| crystal | system | functional | remark | result |
|---|---|---|---|---|
| amorphous TiB$_{2}$ with one added Na atom | relaxed from the largest voids, site-averaged | RPBE on r2SCAN geometries | the same calculation in r2SCAN missed its lab check; a learned potential made the glass; the glass settled further at some sites; single hops understate the barrier to diffusion | minimum single-hop barrier 3.78 eV |
| a regular O atom near the interface of Si4O5N2 on Si(001) | 0.6 Å into the Si from interface 2, total charge +1, reaction: H in a bond of the channel → H on the interface's O | r2SCAN + harmonic transition-state theory | one path at one site in one model; an end point may not be fully relaxed; only H's modes are counted; no tunnelling; not checked against measurements | reverse H/D kinetic isotope effect at 125 °C 4.1; reverse H/D kinetic isotope effect at 400 °C 2.3 |